Simulation summary

We ran DFT-HSE06 on CaAgAsO4 (space group Cmcm) and found that its theoretical band gap is 3.12 eV. When TiMn2Co5 (space group I4/mmm) is calculated with DFT-r2SCAN, the volume is 12.0 Å³ per atom. When Ba2SrWO6 (space group P21/c) is calculated with DFT-r2SCAN, the electrons per atom (filled shells, Ba 5p) is 5.9, the band centre from the valence band top (filled shells, Ba 5p) is -10.70 eV, the electrons per atom (filled shells, W 5d) is 3.0, the band centre from the valence band top (filled shells, W 5d) is -3.68 eV, the electrons per atom (filled shells, O 2p) is 5.1 and the band centre from the valence band top (filled shells, O 2p) is -1.66 eV. We ran DFT-r2SCAN on Gd3CuGeS7 (space group P63) and found that its band centre from the valence band top (filled shells, Ge 4s) is -10.36 eV, its electrons per atom (filled shells, Ge 4p) is 2.2, its electrons per atom (filled shells, S 3p) is 4.7 and its band centre from the valence band top (filled shells, S 3p) is -2.69 eV. When MnFeS2 (space group P-4m2) is calculated with r2SCAN+rVV10, the elastic constant (C11) is 72.6 GPa, the elastic constant (C12) is 26.2 GPa, the elastic constant (C13) is 21.3 GPa, the elastic constant (C33) is 23.9 GPa, the elastic constant (C44) is 17.8 GPa and the elastic constant (C66) is 48.4 GPa. When BaMnRuAs2 (space group I-4m2) is calculated with DFT-r2SCAN, the states at the Fermi level is 0.49 per eV per atom. We ran DFT-r2SCAN on Cs2Pt(CN)4Cl2 (space group C2/c) and found that its electron density of states mass is 3.3 m_e, its effective density of conduction states at 300 K is 1.5e+20 per cm³, its distance to the next conduction band is 0.01 eV, its hole mass is 8.9 m_e, its hole density of states mass is 10 m_e and its effective density of valence states at 300 K is 8e+20 per cm³. We ran DFT-r2SCAN on Ti3Ni4In (space group P4/mmm) and found that its nearest neighbours (Ti–Ni) is 2.53 Å and its nearest neighbours (Ni–In) is 2.71 Å. We ran DFT-HSE06 on TlNdTe2 (space group R-3m) (remark: 4f levels left out) and found that its theoretical least direct gap is 1.80 eV, its theoretical band gap with spin-orbit coupling is 0.82 eV and its theoretical least direct gap with spin-orbit coupling is 1.63 eV. We ran DFT-r2SCAN on Sr5Pt2In (space group I4/mcm) and found that its plasma frequency is 1.75 eV, its rms Fermi velocity is 3.73 ×10⁵ m/s, its resistivity times mean free path is 62.6 ×10⁻¹⁶ Ω m², its lowest plasma frequency is 1.74 eV, its highest plasma frequency is 1.76 eV and its resistivity times mean free path along best axis is 62.6 ×10⁻¹⁶ Ω m². When Y2AlSnC (space group P4/mmm) is calculated with DFT-r2SCAN, the reflectance (450 nm) is 49 %, the reflectance (550 nm) is 49 %, the reflectance (633 nm) is 52 % and the reflectance (650 nm) is 52 %. We ran DFT-r2SCAN on Ti2PtCu (space group P21/m) (remark: metallic, and in good metals electrons carry most of the heat) and found that its bulk over shear modulus is 2.69, its longitudinal sound speed is 4.96 km/s, its transverse sound speed is 2.48 km/s, its mean sound speed is 2.78 km/s, its Debye temperature is 337 K and its minimum lattice thermal conductivity is 0.91 W/(m K). We ran r2SCAN+rVV10 on (NH4)2CO3·H2O (space group Pnma) and found that its volume is 8.4 Å³ per atom. When the 193Ir Mössbauer parameters of VCr2Ir5 (space group Immm) is calculated with DFT-r2SCAN, the mean isomer shift against Ir metal is 0.87 mm/s. When Tl2PuBr2Cl4 (space group C2/m) is calculated with r2SCAN+rVV10, the electron effective mass is 13.00 electron masses. When LaGaTe2 (space group P21/m) is calculated with r2SCAN+rVV10 shifted to the HSE06 gap, the theoretical onset above band gap is 0.05 eV, the onset of direct absorption at 10 per μm is 1.89 eV, the direct absorption at 589 nm is 15 per μm and the efficiency of an ideal solar cell 0.5 μm thick by direct absorption is 29.4 %.